First-principles data

[r²SCAN+rVV10] free-standing wz-GaN(0001) (bulk space group P6_3mc, thickness of 2 cation layers), bare, faces named by its polarization as cut (remark: not checked against measurements; the film left that phase as it relaxed, and what it became depends on the search): mean bond length of N bound to 3 cations (at the polarization's positive face) = 1.84 Å, mean Bader charge of N bound to 3 cations (at the polarization's positive face) = -1.64 e